Simulation summary

PBEsol (partly with r2SCAN force constants) + T-matrix and Boltzmann transport run on 4H-SiC (P6₃mc), vacancy on Si's site, 4H polytype, hexagonal (h) Si site, charge +2, no free-carrier scattering, averaged over directions (remark: the same calculation in r2SCAN missed its lab check on dopants that give free carriers; the defect's scattering is probably a little low; the change in the bonds probably reaches beyond the atoms calculated; from a small supercell, whose images affect the defect strongly; a lower structure may have been missed; this charge state may not be the stable one; sensitive to a small gap between the defect's levels) finished: critical defect concentration for a 10% drop in κ_L at room temperature = 2.2e+18 cm^-3, critical defect concentration for a 50% drop in κ_L at room temperature = 2.9e+19 cm^-3